First-principles data

r²SCAN predicts that Ti₃NbCu₂ in P4/mmm (under biaxial strain of +2.4% in the (100) plane) has an average DOS within approximately ±0.2 eV of the Fermi level of 1.337 states/eV per atom.
WC gives TiBiO3 in Pm-3m an average DOS within approximately ±0.2 eV of the Fermi level of 0.462 states/eV per atom.
PBEsol gives Zr₄GaSi in I422 (at a pressure of 3 GPa) an average DOS within approximately ±0.2 eV of the Fermi level of 0.730 states/eV per atom.
r²SCAN predicts that TiCo4Ge3 in I4/mmm (-1.2% biaxial strain in the (001) plane) has an average DOS within approximately ±0.2 eV of the Fermi level of 0.282 states/eV per atom, a spin polarization near the Fermi level of 78.32 % and a highest spin magnetic moment among all atomic sites of 1.049 μ_B.
TM predicts that Ti₃Sn in Pm3̄m has an average DOS within approximately ±0.2 eV of the Fermi level of 1.378 states/eV per atom.
HSE06 predicts that Ca₃MgO in Pm3̄m has an average DOS within approximately ±0.2 eV of the Fermi level of 0.391 states/eV per atom.
MS-B86bl gives Sc₂TiZnN in P4/mmm (under uniaxial strain of -3% in the [001] direction) an average DOS within approximately ±0.2 eV of the Fermi level of 0.546 states/eV per atom, an elastic strain energy of 12.94 meV per atom and a uniaxial tensile stress (negative in compression) of -8.665 GPa.
rVV10 gives Zr₃Rh₂Ga₄ in P6̄ an average DOS within approximately ±0.2 eV of the Fermi level of 0.372 states/eV per atom.
HSE06 gives ZrGa₃ in I4/mmm an average DOS within approximately ±0.2 eV of the Fermi level of 0.228 states/eV per atom and an avg. Fermi velocity vF of 9.122 10⁵ m/s.
TM gives PdCuSb₄ in P4/mmm an average DOS within approximately ±0.2 eV of the Fermi level of 0.430 states/eV per atom.
OFR2 predicts that Ta₂GaSe₂ in R3̄m has an average DOS within approximately ±0.2 eV of the Fermi level of 0.445 states/eV per atom.
TPSS gives Sb4SSe5 in C2/m (-2.4% biaxial strain in the (001) plane) an average DOS within approximately ±0.2 eV of the Fermi level of 0.176 states/eV per atom.
HSE06 predicts that Ru₇In₃ in C2/m has an average DOS within approximately ±0.2 eV of the Fermi level of 0.500 states/eV per atom.
r2SCAN+rVV10 predicts that ZrTiPd₂Si₄ in Pm (under biaxial strain of +1.5% in the (001) plane) has an average DOS within approximately ±0.2 eV of the Fermi level of 0.372 states/eV per atom.
r²SCAN gives MnFe₂Pt₂Pd₅ in P4/mmm (lattice fixed to that of MnFe₂Pt₂Ni₅) an average DOS within approximately ±0.2 eV of the Fermi level of 0.702 states/eV per atom, a spin polarization near the Fermi level of -26.91 % and a highest spin magnetic moment among all atomic sites of 3.811 μ_B.
SCAN gives MoPd₄Ag in Pmmm (under biaxial strain of +2.4% in the (010) plane) an average DOS within approximately ±0.2 eV of the Fermi level of 0.549 states/eV per atom.
r²SCAN predicts that Er6In2N in Fm-3m (on the lattice of La6In2N) (remark: doubtful) has an average DOS within approximately ±0.2 eV of the Fermi level of 1.953 states/eV per atom.
LDA gives CaMgAu₄ in F4̄3m an average DOS within approximately ±0.2 eV of the Fermi level of 0.542 states/eV per atom.
optB86b-vdW gives Sc2Ti6N in Fm-3m (+3% uniaxial strain along [001], other dimensions held) an average DOS within approximately ±0.2 eV of the Fermi level of 1.462 states/eV per atom.
r2SCAN-L gives Ti3NbSi2 in Fmm2 (on the lattice of ZrTi3Si2) an average DOS within approximately ±0.2 eV of the Fermi level of 0.619 states/eV per atom.
SG4 gives Ta₅Al₂C₃ in R3̄m an average DOS within approximately ±0.2 eV of the Fermi level of 0.193 states/eV per atom.
PBEsol gives AuAgIn₂ in P3m1 (remark: doubtful: the cell's symmetry or starting geometry may have kept it from a lower structure) an average DOS within approximately ±0.2 eV of the Fermi level of 0.390 states/eV per atom and an avg. Fermi velocity vF of 8.067 10⁵ m/s.
PBEsol gives MoMnFeGa in F4̄3m an average DOS within approximately ±0.2 eV of the Fermi level of 0.316 states/eV per atom, an avg. Fermi velocity vF of 2.618 10⁵ m/s, a shear modulus (VRH average) of 116.0 GPa, a VRH Young's modulus of 302.5 GPa, a single-crystal elastic constant C11 of 394.3 GPa and a single-crystal elastic constant C12 of 189.2 GPa.
MS1 predicts that MgIrZn₂O₆ in R3 (at a pressure of 10 GPa) has an average DOS within approximately ±0.2 eV of the Fermi level of 0.599 states/eV per atom.